Simulation summary

DFT (r2SCAN) predicts that Mg at the Σ5 (210)[001] symmetric tilt grain boundary in fcc Al (substituting for Al, 1.12 solute atoms per nm²) has a nearest-neighbor Mg-Al distance (shortest) of 3.00 angstrom and an additional expansion perpendicular to the boundary plane vs. the clean boundary of 0.03 angstrom.